Computed values

Calculations on a two-dimensional crystal of HfSnS$_{2}$Se$_{2}$ (+3% biaxial strain in its plane) with GGA-PBEsol yield an E(ε) − E(0) of 17.33 meV atom⁻¹ and an average in-plane stress (tensile positive) of 2.249 N/m. With PET-MAD-S 1.6+D3(BJ) (machine-learned potential), we obtain for HfZrS$_{4}$ (P$\bar{3}$m1, No. 164) (-2.4% biaxial strain in the (0001) plane) an E(ε) − E(0) of 13.33 meV atom⁻¹ and a ⟨σ$_{∥}$⟩ (tension positive) of -4.103 GPa.